Calculated properties

Q: What does LDA give for Cd2Hg2STe3 (P3m1, no. 156)?
A: The volume is 31.4 Å³ per atom.